Calculated properties

compound  symmetry  method  result
silver cobalt chloride Ag2CoCl4  I-42m  r²SCAN+U+rVV10 shifted to the HSE06 gap  refractive index for 589 nm light polarised normal to the c axis 1.94; refractive index for 589 nm light polarised parallel to the c-axis 1.83
KPd2(PO4)3  R-3  r2SCAN  ΔE_hull 2 meV atom⁻¹; cohesive energy Ec 4.67 eV per atom; density 4.09 g/cm3
intermetallic Zr3PdAu2Al3  P-62m  r2SCAN  DOS at EF with SOC 0.33 per eV per atom
thulium rhodium boride TmRh3B2  P6/mmm  r2SCAN  EFG Vzz (Rh) 7.07 ×10²¹ V/m²; asymmetry parameter of the electric field gradient at Rh 0.79; EFG Vzz (B) -0.47 ×10²¹ V/m²; asymmetry parameter of the electric field gradient at B 0.00; absolute value of the nuclear quadrupole coupling constant of boron 0.457 MHz; position of the highest-frequency peak in the boron NQR spectrum 0.228 MHz
lithium magnesium hydride Li6MgH8  Fm-3m  r²SCAN shifted to the HSE06 gap  E_onset (direct absorption, α = 10/μm) 4.83 eV; direct-transition absorption coefficient α(589 nm) 0.00 per μm; theoretical maximum power conversion efficiency of a 0.5 μm thick solar cell from direct absorption 0.0 %
Ca6N3HCl2  P-3m1  r2SCAN  V/N 17.9 Å³/atom
potassium samarium yttrium selenide K3Sm2YSe6  C2/m  r²SCAN+rVV10  average electron effective mass 0.53 m_0
yttrium manganese palladium silicide Y2MnPd3Si4  P-4m2  r2SCAN  number of 3p electrons per silicon atom in filled states 3.0; EF-referenced center of mass of the occupied Si 3p partial DOS -3.62 eV
potassium mercury palladium fluoride KHgPdF6  C2  r2SCAN  average electron effective mass 25.00 m_0
Mg6Ni2Ga  Immm  r2SCAN  density of states at the Fermi level 0.44 per eV per atom
intermetallic Ba2AgZn3Sn4  P-4m2  r2SCAN  Drude plasma energy ħΩ_p 3.71 eV; root mean square (RMS) electron velocity on the Fermi surface 7.05 ×10⁵ m/s; product of electrical resistivity ρ and carrier mean free path λ 26.7 ×10⁻¹⁶ Ω m²; minimum plasma energy ħω_p 3.14 eV; max. plasma freq. 3.96 eV; resistivity × MFP along the best axis 23.4 ×10⁻¹⁶ Ω m²
lithium thallium aluminum chloride LiTl2AlCl6  Fm-3m  r2SCAN  computed minimum direct band gap 4.71 eV; computed SOC-corrected band gap 4.38 eV